Simulation summary

[PBEsol ΔSCF on r2SCAN geometries] amorphous Al2O3 film with TaN(001) top and bottom electrodes and 4.8 × 10¹⁴ cm⁻² of extra oxygen, Ta atom (bonded to 5 N at 2.06 to 2.32 Å and 1 F at 2.21 Å; bonded to the added F; in the electrode's outer plane) at F on O's site (2.1 Å into the amorphous Al2O3 from the electrode's outer plane) in a stack (remark: atoms' shifts narrowly missed their lab check; one small model of the interface; the stack has a lower, rebuilt form): offset of the solid's Fermi-referenced Ta 4f binding energy from the vacuum-referenced Ta 4f ionization energy of gaseous TaF5 = -10.95 eV, ΔBE of Ta 4f (reference: mean line inside the electrode, defect absent) = 0.33 eV, Ta 4f initial-state shift with respect to the average binding energy in the electrode interior of the defect-free stack = 0.30 eV, final-state contribution to the Ta 4f core-level shift relative to the mean line inside the electrode without the defect = 0.03 eV
[r2SCAN ΔSCF] amorphous HfO2 film with TaN(001) top and bottom electrodes and 4.8 × 10¹⁴ cm⁻² of extra oxygen, Ta atom (bonded to 6 N at 1.85 to 2.66 Å; bonded to the added N; 0.3 Å outside the electrode's outer plane) at N on O's site (2.1 Å into the amorphous HfO2 from the electrode's outer plane) in a stack (remark: atoms' shifts narrowly missed their lab check; one small model of the interface; the stack has a lower, rebuilt form; includes a wider rearrangement of the stack): offset of the solid's Fermi-referenced Ta 4f binding energy from the vacuum-referenced Ta 4f ionization energy of gaseous TaF5 = -11.46 eV, ΔBE of Ta 4f (reference: mean line inside the electrode, defect absent) = 0.40 eV